Computed values

We ran r²SCAN on ZnTl2SnSb4 (I-42m) and found that its ρ is 6.518 g/cm³, its avg. NN distance rNN is 2.743 Å, its a-axis lattice constant is 6.486 Å, its length of lattice vector c is 13.08 Å and its Sb-site bond length averaged over the 4 nearest neighbours is 2.819 Å.
We ran r²SCAN on ScLu2TaO7 (Cmcm, No. 63) and found that its ρ is 8.433 g/cm³, its avg. NN distance rNN is 2.065 Å, its a-axis lattice constant is 7.286 Å, its unit-cell edge length b is 10.27 Å, its length of lattice vector c is 7.243 Å and its average distance from Sc to its 8 nearest neighbors is 2.396 Å.
When PbSnS2 (R-3m, No. 166) is calculated with r²SCAN, the ρ is 6.320 g/cm³, the avg. NN distance rNN is 2.932 Å, the a-axis lattice constant is 4.169 Å, the length of lattice vector c is 20.43 Å and the Sn-site bond length averaged over the 6 nearest neighbours is 2.915 Å. When PbSnS2 (teallite, Pnma) is measured, the density is 6.36 g/cm³.
When NbB4 (Immm, No. 71) is calculated with r²SCAN, the ρ is 4.959 g/cm³, the avg. NN distance rNN is 1.904 Å, the a-axis lattice constant is 3.029 Å, the unit-cell edge length b is 5.118 Å, the length of lattice vector c is 5.881 Å and the Nb-site bond length averaged over the 12 nearest neighbours is 2.340 Å.
We ran r²SCAN on ZrRhPtPd (Pmmm, No. 47) and found that its ρ is 13.05 g/cm³, its avg. NN distance rNN is 2.792 Å, its a-axis lattice constant is 3.937 Å, its unit-cell edge length b is 3.958 Å, its length of lattice vector c is 4.046 Å and its Zr-site bond length averaged over the 12 nearest neighbours is 2.815 Å.
We ran r²SCAN on Sc3RuCu2 (P4/mmm, No. 123) and found that its ρ is 5.986 g/cm³, its avg. NN distance rNN is 2.777 Å, its a-axis lattice constant is 3.223 Å, its length of lattice vector c is 9.692 Å and its Cu-site bond length averaged over the 14 nearest neighbours is 2.993 Å.
When EuSi2 (I4/mmm, No. 139) is calculated with GGA-PBEsol, the ρ is 5.150 g/cm³, the avg. NN distance rNN is 2.448 Å, the a-axis lattice constant is 4.108 Å, the length of lattice vector c is 7.954 Å and the Si-site bond distance averaged over the first neighbor shell is 2.245 Å. When EuSi2 (tetragonal, I41/amd) is measured, the density is 5.46 g/cm³.
We ran r²SCAN on Rh3Cu6In2Sn (C2/m, No. 12) and found that its ρ is 10.12 g/cm³, its avg. NN distance rNN is 2.678 Å, its a-axis lattice constant is 9.516 Å, its unit-cell edge length b is 5.379 Å, its length of lattice vector c is 6.658 Å and its angle between the a and c axes of the conventional cell is 91.73 deg.
We ran r²SCAN on Pb3Ge4 (R-3m) and found that its ρ is 7.061 g/cm³, its avg. NN distance rNN is 2.612 Å, its a-axis lattice constant is 4.416 Å, its length of lattice vector c is 76.21 Å and its Pb-site bond length averaged over the 4 nearest neighbours is 2.776 Å.
When Cu2ZnPbO4 (C2/m) is calculated with r²SCAN, the ρ is 7.224 g/cm³, the avg. NN distance rNN is 1.893 Å, the a-axis lattice constant is 11.71 Å, the unit-cell edge length b is 3.311 Å, the length of lattice vector c is 5.556 Å and the angle between the a and c axes of the conventional cell is 98.45 deg.
When SrSe3 (Pc, No. 7) is calculated with GGA-PBEsol, the ρ is 4.930 g/cm³, the avg. NN distance rNN is 2.576 Å, the a-axis lattice constant is 5.118 Å, the unit-cell edge length b is 7.359 Å, the length of lattice vector c is 7.438 Å and the angle between the a and c axes of the conventional cell is 128.7 deg.
When V3CrSe8 (P-3m1, No. 164) is calculated with r²SCAN+rVV10, the ρ is 5.654 g/cm³, the avg. NN distance rNN is 2.491 Å, the a-axis lattice constant is 6.900 Å, the length of lattice vector c is 5.958 Å, the average distance from V to its 6 nearest neighbors is 2.494 Å and the average distance from Cr to its 6 nearest neighbors is 2.488 Å.
We ran r²SCAN+rVV10 on PdSnS3 (C2/m) and found that its ρ is 4.577 g/cm³, its avg. NN distance rNN is 2.369 Å, its a-axis lattice constant is 14.73 Å, its unit-cell edge length b is 3.596 Å, its length of lattice vector c is 9.240 Å and its angle between the a and c axes of the conventional cell is 107.7 deg.
We ran HSE on Ag3ScIn2Se6 (C2/m, No. 12) and found that its ρ is 5.364 g/cm³, its avg. NN distance rNN is 2.541 Å, its a-axis lattice constant is 6.989 Å, its unit-cell edge length b is 12.11 Å, its length of lattice vector c is 8.188 Å and its angle between the a and c axes of the conventional cell is 106.7 deg.
We ran r²SCAN on V6PdSb (Pm-3) and found that its ρ is 7.733 g/cm³, its avg. NN distance rNN is 2.456 Å, its a-axis lattice constant is 4.858 Å and its V-site bond length averaged over the 14 nearest neighbours is 2.823 Å.
We ran r²SCAN+D3(BJ) on LuScCCl2 (P2/m, No. 10) and found that its ρ is 5.294 g/cm³, its avg. NN distance rNN is 2.476 Å, its a-axis lattice constant is 6.066 Å, its unit-cell edge length b is 3.505 Å, its length of lattice vector c is 9.160 Å and its angle between the a and c axes of the conventional cell is 102.7 deg.
When NbTiC2 (P4/mmm) is calculated with r²SCAN, the ρ is 6.374 g/cm³, the avg. NN distance rNN is 2.203 Å, the a-axis lattice constant is 3.121 Å, the length of lattice vector c is 4.406 Å and the Nb-site bond length averaged over the 6 nearest neighbours is 2.206 Å.
When Rb2ThAu2Te4 (C2/m, No. 12) is calculated with GGA-PBEsol (remark: doubtful), the ρ is 6.998 g/cm³, the a-axis lattice constant is 17.89 Å, the length of lattice vector c is 8.180 Å, the angle between the a and c axes of the conventional cell is 111.9 deg and the Rb-site bond length averaged over the 10 nearest neighbours is 3.833 Å.
When HfMn3CuZn (R3m, No. 160) is calculated with r²SCAN, the ρ is 10.10 g/cm³, the avg. NN distance rNN is 2.470 Å, the a-axis lattice constant is 4.649 Å, the length of lattice vector c is 12.44 Å, the average distance from Cu to its 6 nearest neighbors is 2.470 Å and the average distance from Mn to its 6 nearest neighbors is 2.373 Å.
We ran r²SCAN on NbIr3Si4 (R3, No. 146) and found that its ρ is 11.27 g/cm³, its avg. NN distance rNN is 2.390 Å, its a-axis lattice constant is 6.851 Å, its length of lattice vector c is 8.501 Å and its Ir-site bond length averaged over the 13 nearest neighbours is 2.787 Å.
When AgCuAl2 (I-4m2, No. 119) is calculated with r²SCAN, the ρ is 6.304 g/cm³, the avg. NN distance rNN is 2.728 Å, the a-axis lattice constant is 3.857 Å, the length of lattice vector c is 7.979 Å and the Al-site bond length averaged over the 12 nearest neighbours is 2.759 Å.
When PbGe2Si5 (I-42m, No. 121) is calculated with HSE, the ρ is 4.503 g/cm³, the avg. NN distance rNN is 2.405 Å, the a-axis lattice constant is 5.672 Å, the length of lattice vector c is 11.30 Å and the Pb-site bond length averaged over the 4 nearest neighbours is 2.616 Å.
When Ti3Sn (Pm-3m, No. 221) (-0.8% biaxial strain in the (001) plane) is calculated with r²SCAN, the ρ is 6.097 g/cm³, the avg. NN distance rNN is 2.914 Å, the d_min(Sn–first shell) is 2.914 Å, the longest Sn bond length in the first coordination shell is 2.944 Å and the strain perpendicular to the (001) plane is 1.220 %. In experiments on unstrained Ti3Sn (P63/mmc), the density is 6 g/cm³.
When KMg4SbBi2 (P4/mmm, No. 123) is calculated with r²SCAN, the ρ is 4.460 g/cm³, the avg. NN distance rNN is 3.036 Å, the a-axis lattice constant is 4.741 Å, the length of lattice vector c is 11.20 Å and the K-site bond length averaged over the 20 nearest neighbours is 4.319 Å.